First-principles data

According to LAK on r2SCAN geometries, MgZnO2 (Pmc21) with W on 6.25% of the Mg sites (1.3×10²¹ cm⁻³) (ordered alloy, periodic array of neutral dopants, at the undoped r2SCAN lattice, site symmetry m, no spin-orbit coupling) (remark: not checked against measurements; another form is close in energy, and other methods may prefer it) has a calculated average energy of the lowest majority-spin dopant band in the gap above the VB edge of 2.28 eV, a calculated lower edge of the lowest majority-spin in-gap impurity band relative to the VBM of 2.01 eV, a calculated EIB,top − E_VBM for the lowest majority-spin in-gap impurity band of 2.35 eV, an occupancy f of the lowest majority-spin impurity band (IB) in the gap of 100 %, a share on W of the lowest majority-spin impurity band in the gap of 55 % and a share on W's neighbours of the lowest majority-spin impurity band in the gap of 18 %.
At the TASK on r2SCAN geometries level, P63mc GaN containing 2.7×10²¹ cm⁻³ of Sn_N substitutional defects (6.25% of N sites) (periodically repeated neutral dopants, lattice constants fixed at the undoped r2SCAN values, no SOC) (remark: not checked against measurements) shows a calculated average energy of the lowest majority-spin dopant band in the gap above the VB edge of 0.91 eV, a calculated lower edge of the lowest majority-spin in-gap impurity band relative to the VBM of 0.25 eV, a calculated EIB,top − E_VBM for the lowest majority-spin in-gap impurity band of 1.29 eV, an occupancy f of the lowest majority-spin impurity band (IB) in the gap of 100 %, a share on Sn of the lowest majority-spin impurity band in the gap of 35 % and a share on Sn's neighbours of the lowest majority-spin impurity band in the gap of 30 %.
According to TASK on r2SCAN geometries, P63mc AlN containing 3.0×10²¹ cm⁻³ of Te_N substitutional defects (6.25% of N sites) (periodically repeated neutral dopants, lattice constants fixed at the undoped r2SCAN values, no SOC) (remark: not checked against measurements; the structure may be peculiar to so small a cell) has a calculated average energy of the lowest majority-spin dopant band in the gap above the VB edge of 0.27 eV, a calculated lower edge of the lowest majority-spin in-gap impurity band relative to the VBM of -0.11 eV, a calculated EIB,top − E_VBM for the lowest majority-spin in-gap impurity band of 1.38 eV, an occupancy f of the lowest majority-spin impurity band (IB) in the gap of 100 %, a share on Te of the lowest majority-spin impurity band in the gap of 43 % and a share on Te's neighbours of the lowest majority-spin impurity band in the gap of 8 %.